Computed values

[DFT-PBEsol] SrLaTl2 (Fm-3m): ω_log = 5.9 meV, clean-limit London penetration depth = 57 nm, clean-limit coherence length = 172 nm, relative width of the superconducting gap distribution on the Fermi surface = 14 %, electron–phonon coupling constant times mean square phonon energy = 44 meV²
[isotropic Eliashberg theory in r2SCAN] Nb6AlTe (F4132): superconducting transition temperature from isotropic Eliashberg theory = 11.8 K
[DFT (LDA)] LuGe3 (lutetium germanide) (No. 63): ρ = 8.84 g/cm³, N(EF) = 0.31 per eV per atom
[time-dependent LDA] CoIrBeB2 (cobalt iridium beryllium boride) (No. 129): energy of the dominant peak in the electron energy-loss spectrum from time-dependent DFT = 26.3 eV